Simulation summary

Formula, Symmetry, Case, Method, Mean radial displacement of the defect's first coordination shell (positive outward) [Å], Largest atomic shift in the host crystal [Å]
Pd6 Ta1 Te1, "P4/mmm, tetragonal", "neutral missing Te atom (v(Te)), 32-atom supercell", r2SCAN, -0.034, 0.082
Sb6STe8, Cm, "neutral Te vacancy (site 1 of 5), 30-atom cell", r2SCAN+D3(BJ), -0.249, 0.447
S4 Sn1 W1, "P-3m1, trigonal", "neutral missing Sn atom (v(Sn)), 48-atom supercell", r2SCAN+D3(BJ), 0.015, 0.055
Y3AsS2, Immm, "neutral S vacancy, 30-atom cell", r2SCAN, 0.032, 0.049
RbCl2F, P4/mmm, "neutral Cl vacancy, 32-atom cell", HSE06, 0.313, 0.313
SrIrGe3, I4mm, "neutral Sr vacancy, 25-atom cell", r2SCAN, -0.069, 0.161
Al1 Ca1 Si1 Zn2, "I-4m2, tetragonal", "neutral Zn-on-Al antisite (Zn(Al)), 25-atom supercell", r2SCAN, -0.012, 0.025